Simulation summary

MgS5Zn4 [Imm2, no. 44] by DFT-PBEsol => volume per atom 19.8 Å3/atom
CdGeO8Sn2Zn2 [C2/m, no. 12] by DFT-PBEsol => crystal density 6.302 g/cm3, mean NN distance 2.060 angstrom, unit cell dimension a 10.91 angstrom, b 6.425 angstrom, c lattice constant 6.154 angstrom, lattice angle β of the conventional cell 123.7 °
AgFe3Ni2Pt6 [C2/m, no. 12] by WC (remark: doubtful: it includes the strain energy of another functional's geometry) => mixing energy relative to FePt2Ni and FePt2Ag in the P4/mmm structure 13.78 meV atom⁻¹
beta-LiPb [Pm-3m], (110) surface, 12.4 Å film by DFT-PBE (remark: doubtful: it includes the strain energy of another functional's geometry) => γ_surf 0.42 J/m²
AlBNP (010) [Cm, no. 8], thickness t = 6.1 Å by DFT-PBE => E_vac − E_VBM 4.95 eV
CCrNb (100) [P4/nmm, no. 129], thickness t = 4.6 Å by DFT-r2SCAN (remark: doubtful) => magnetization M 0.27 μB/atom
Ge3SiZr2 [Cm, no. 8] by DFT-r2SCAN (remark: doubtful: it includes the strain energy of another functional's geometry) => formation energy -0.63 eV per atom
GeN4Si2 [Cc, no. 9], substitutional Sb on the Ge site, substituted fraction x = 1/4 by DFT-PBE => unit cell dimension a 6.606 angstrom, b 9.578 angstrom, c lattice constant 5.754 angstrom, mean distance between the dopant and its 4 nearest neighbours 2.082 angstrom, lattice volume change on a per-atom basis 3.697 %
aluminum nitride (AlN), freestanding sheet by LAK => E_vac − E_VBM 5.52 eV
BiKTl2 (110) [Fm-3m, no. 225], thickness t = 11.5 Å by DFT-PBE => DOS within ~0.2 eV of E_F 0.266 states/eV per atom
InGa4P5 [R3m], (11-20) surface, 7.8 Å film by LAK => E_vac − E_VBM 5.73 eV
InAlO3 [Cc], (010) surface, 6.1 Å film by DFT-PBE => E_vac − E_VBM 6.40 eV
hcp aluminum [P63/mmc, no. 194], neutral monovacancy, biaxially strained by -2.4% in the (0001) plane, supercell of 36 atoms, pure-element chemical potentials by SevenNet-0 (machine-learned potential) => formation energy E_f 0.57 eV; vs observed: Al (fcc, Fm-3m): vacancy formation energy 0.67 eV
AlGaSb2 [R3m, no. 160], substitutional Ge on the Ga site, substituted fraction x = 1/7 by DFT-r2SCAN (remark: doubtful: it includes the strain energy of another functional's geometry) => substitutional energy 1.32 eV
SSeZn2 [P3m1, no. 156], neutral missing Zn atom (site 4 of 6), pure-element reservoirs, 48-atom supercell by r2SCAN+rVV10 (remark: doubtful) => formation energy E_f 4.04 eV
rutile chromium dioxide [P42/mnm, no. 136], substitutional Sc on the Cr site, substituted fraction x = 1/8 by DFT (LDA) => DOS within ~0.4 eV of E_F 0.367 states/eV per atom, DOS spin polarization near E_F 98.54 %, total spin moment m_s of the cell 13 μB, highest spin magnetic moment among all atomic sites 2.225 μB